First-principles data

We ran r²SCAN+rVV10 on a C atom (bonded to 2 C and N) of intact adsorbed aniline on clean monoclinic HfO2(001) slab (coverage 0.95 × 10¹⁴ cm⁻²) (remark: the surface is metastable, as it has a lower form) and found that its bond length C-C is 1.39 Å, its bond length C-N is 1.44 Å and its height above the adsorbate-free surface's top heavy atom is 2.1 Å.
When a Co interstitial defect in silicon (Si) (charge +1, spin 1, about Td symmetry, nucleus: Si with 4 Si at 2.36 to 2.39 Å and 1 Co at 2.74 Å, 2.74 Å from the atom with the most spin, mean of 6 alike) is calculated with PBEsol on HSE06 geometries (remark: the isotropic part lacks core polarization), the isotropic ²⁹Si hyperfine coupling a is -6.53 MHz and the axial ²⁹Si hyperfine coupling b (A∥ = a + 2b) is -1.87 MHz.